Computed values

When the neutral point defect v(Se) (site 3 of 4) in Hf₃PtSe₈ [No. 12] (36-atom supercell) is calculated with r2SCAN+D3(BJ), the average displacement of first-nearest-neighbor atoms away from the defect site is 0.431 angstrom and the maximum host-atom displacement is 0.521 angstrom.

We ran r²SCAN on the neutral point defect v(Te) (next to 4 Cd) in Mg₂Cd₂ZnTe₅ [No. 119] (50-atom supercell) and found that its average displacement of first-nearest-neighbor atoms away from the defect site is -0.439 angstrom and its maximum host-atom displacement is 0.852 angstrom.

When a neutral K-on-Rb antisite (site 2 of 2) in orthorhombic Rb$_{4}$KI$_{5}$ [Immm] (cell size N$_{atoms}$ = 30) is calculated with HSE06, the average displacement of first-nearest-neighbor atoms away from the defect site is -0.072 angstrom and the maximum host-atom displacement is 0.076 angstrom.

When the neutral point defect v(Se) (site 3 of 4) in Nb₂WReSe₈ [No. 25] (24-atom supercell) is calculated with r2SCAN+rVV10, the average displacement of first-nearest-neighbor atoms away from the defect site is 0.019 angstrom and the maximum host-atom displacement is 0.130 angstrom.

When the neutral point defect Al(Mg) (site 2 of 2) in Mg₃Pd₁₂Al [No. 123] (32-atom supercell) is calculated with r²SCAN, the average displacement of first-nearest-neighbor atoms away from the defect site is -0.032 angstrom and the maximum host-atom displacement is 0.056 angstrom.

When the neutral point defect Al(Y) in YCuZnAl₂ [No. 107] (25-atom supercell) is calculated with r²SCAN, the average displacement of first-nearest-neighbor atoms away from the defect site is -0.004 angstrom and the maximum host-atom displacement is 0.117 angstrom.

We ran r²SCAN on the neutral point defect v(Pd) (site 3 of 3) in Ca₂Pd₃AuSi₄ [No. 115] (40-atom supercell) and found that its average displacement of first-nearest-neighbor atoms away from the defect site is 0.050 angstrom and its maximum host-atom displacement is 0.057 angstrom.

We ran r²SCAN on the neutral point defect Va(Mg) in MgVF₆ [No. 148] (32-atom supercell) and found that its average displacement of first-nearest-neighbor atoms away from the defect site is 0.135 angstrom and its maximum host-atom displacement is 0.139 angstrom.

We ran r²SCAN on the neutral point defect v(N) (site 1 of 7) in Ga₃Al₅N₇As [No. 8] (32-atom supercell) and found that its average displacement of first-nearest-neighbor atoms away from the defect site is -0.001 angstrom and its maximum host-atom displacement is 0.147 angstrom.

When the neutral point defect v(I) (3-fold site) in Zn₃PBrI₂ [No. 6] (28-atom supercell) is calculated with HSE06, the average displacement of first-nearest-neighbor atoms away from the defect site is -0.068 angstrom and the maximum host-atom displacement is 0.610 angstrom.

We ran r²SCAN on a neutral Y-on-Pt antisite in Y2PtAg [P4/mmm] (32-atom cell) and found that its average displacement of first-nearest-neighbor atoms away from the defect site is 0.193 angstrom and its maximum host-atom displacement is 0.336 angstrom.

When the neutral point defect v(Nb) in Heusler NbNi₂Sn (32-atom supercell) is calculated with r²SCAN, the average displacement of first-nearest-neighbor atoms away from the defect site is 0.133 angstrom and the maximum host-atom displacement is 0.133 angstrom.

When the neutral point defect v(Pd) (site 1 of 2) in Pd₆InSb [No. 187] (24-atom supercell) is calculated with r²SCAN, the average displacement of first-nearest-neighbor atoms away from the defect site is -0.037 angstrom and the maximum host-atom displacement is 0.093 angstrom.

We ran r2SCAN+rVV10 on a neutral Mo-on-Se antisite (next to 3 Mo) in WMo3S4Se4 [Pmm2] (24-atom cell) and found that its average displacement of first-nearest-neighbor atoms away from the defect site is -0.057 angstrom and its maximum host-atom displacement is 0.131 angstrom.

When the neutral point defect Hf(Ti) in HfZr₂TiN₄ [No. 119] (32-atom supercell) is calculated with r²SCAN, the average displacement of first-nearest-neighbor atoms away from the defect site is 0.002 angstrom and the maximum host-atom displacement is 0.030 angstrom.

We ran r²SCAN on a neutral Sb vacancy in Ga5As3Sb2 [Cm] (30-atom cell) and found that its average displacement of first-nearest-neighbor atoms away from the defect site is -0.261 angstrom and its maximum host-atom displacement is 0.738 angstrom.

We ran r²SCAN on a neutral Ag-on-La antisite in LaAg5 [F-43m] (24-atom cell) and found that its average displacement of first-nearest-neighbor atoms away from the defect site is -0.076 angstrom and its maximum host-atom displacement is 0.100 angstrom.

When the neutral point defect v(O) (site 1 of 4) in MgO₈Cl₂ [No. 14] (44-atom supercell) is calculated with HSE06, the average displacement of first-nearest-neighbor atoms away from the defect site is 0.048 angstrom and the maximum host-atom displacement is 0.330 angstrom.

We ran r²SCAN on the neutral point defect v(La) in La₂Pt₈P [No. 8] (33-atom supercell) and found that its average displacement of first-nearest-neighbor atoms away from the defect site is -0.016 angstrom and its maximum host-atom displacement is 0.118 angstrom.

When a neutral Cu vacancy (site 1 of 2) in CaPd6Cu6 [C2/m] (26-atom cell) is calculated with r²SCAN, the average displacement of first-nearest-neighbor atoms away from the defect site is -0.011 angstrom and the maximum host-atom displacement is 0.054 angstrom.

When the neutral point defect Mg(Ga) in SrMg₂AuGa [No. 107] (25-atom supercell) is calculated with r²SCAN, the average displacement of first-nearest-neighbor atoms away from the defect site is 0.106 angstrom and the maximum host-atom displacement is 0.166 angstrom.

We ran r²SCAN on a neutral Ni vacancy in ZrNbNi2Ge4 [P4mm] (32-atom cell) (remark: doubtful: the result may have an error that comes from the set-up or the analysis) and found that its average displacement of first-nearest-neighbor atoms away from the defect site is -0.041 angstrom.

We ran r²SCAN on the neutral point defect v(Ga) in Sr₃GaO [No. 221] (40-atom supercell) and found that its average displacement of first-nearest-neighbor atoms away from the defect site is 0.097 angstrom and its maximum host-atom displacement is 0.097 angstrom.

When a neutral Si-on-Ru antisite in LiTaRuSi [F-43m] (32-atom cell) is calculated with r²SCAN, the average displacement of first-nearest-neighbor atoms away from the defect site is -0.020 angstrom and the maximum host-atom displacement is 0.049 angstrom.